ωB97X-D3(BJ) gives gaseous 1,3,5-C6H3F3 (name: 1,3,5-trifluorobenzene) a per-atom F Hirshfeld charge of -0.06 e, a Hirshfeld charge on each C atom that bears no H of 0.07 e and a net Hirshfeld charge on each CH fragment of -0.01 e.
ωB97X-D3(BJ) predicts that gaseous c-C5F10 (name: decafluorocyclopentane) has a per-atom F Hirshfeld charge of -0.07 e, a lowest C Hirshfeld atomic charge of 0.13 e and a maximum C partial atomic charge (Hirshfeld) of 0.14 e.
ωB97X-D3(BJ) gives gaseous c-C3F6⁻ (doublet, anion of: hexafluorocyclopropane) a per-atom F Hirshfeld charge of -0.17 e, a per-atom C Hirshfeld charge of 0.01 e, a Hirshfeld spin on each F of 0.08 and a Hirshfeld spin on each C of 0.18.
ωB97X-D3(BJ) gives gaseous CF3CN (name: trifluoroacetonitrile) a per-atom F Hirshfeld charge of -0.05 e, a lowest C Hirshfeld atomic charge of 0.06 e, a maximum C partial atomic charge (Hirshfeld) of 0.26 e and a Hirshfeld charge of the nitrogen atom of -0.16 e.
ωB97X-D3(BJ) predicts that gaseous C2F2⁻ (doublet, anion of: difluoroacetylene) has a per-atom F Hirshfeld charge of -0.17 e, a per-atom C Hirshfeld charge of -0.33 e, a Hirshfeld spin on each F of 0.07 and a Hirshfeld spin on each C of 0.43.
ωB97X-D3(BJ) gives gaseous i-C3F7I (name: heptafluoro-2-iodopropane) a per-atom F Hirshfeld charge of -0.06 e, a lowest C Hirshfeld atomic charge of -0.02 e, a maximum C partial atomic charge (Hirshfeld) of 0.19 e and a Hirshfeld charge of the iodine atom of 0.08 e.
ωB97X-D3(BJ) gives gaseous CHF2CHF2⁺ (doublet, cation of: 1,1,2,2-tetrafluoroethane) a per-atom F Hirshfeld charge of 0.05 e, a net Hirshfeld charge on each CH fragment of 0.40 e, a Hirshfeld spin on each F of 0.10 and a spin population of each CH moiety from Hirshfeld analysis of 0.30.
ωB97X-D3(BJ) gives gaseous CH3CF2⁺ (singlet, cation of: 1,1-difluoroethyl radical) a per-atom F Hirshfeld charge of 0.11 e, a Hirshfeld charge of the C atom with no attached H of 0.42 e and a Hirshfeld group charge of CH₃ of 0.36 e.
ωB97X-D3(BJ) predicts that gaseous CF3CHO⁺ (doublet, cation of: trifluoroacetaldehyde) has a per-atom F Hirshfeld charge of 0.04 e, a Hirshfeld charge of the C atom with no attached H of 0.34 e, a Hirshfeld group charge of CH of 0.48 e, a Hirshfeld charge of the oxygen atom of 0.07 e, a Hirshfeld spin on each F of 0.07 and a Hirshfeld N_α − N_β for the C atom bearing no H of 0.19.
ωB97X-D3(BJ) gives gaseous F2 (name: fluorine) a per-atom F Hirshfeld charge of 0.00 e.
ωB97X-D3(BJ) gives gaseous CHF2CN (name: difluoroacetonitrile) a per-atom F Hirshfeld charge of -0.07 e, a Hirshfeld group charge of CH of 0.26 e, a Hirshfeld charge of the C atom with no attached H of 0.07 e and a Hirshfeld charge of the nitrogen atom of -0.18 e.